{"compound": "Cu₄ZnGa₄Al₃", "space_group": "P-43m", "method": "DFT (r2SCAN)", "heat of formation [eV/atom]": -0.1}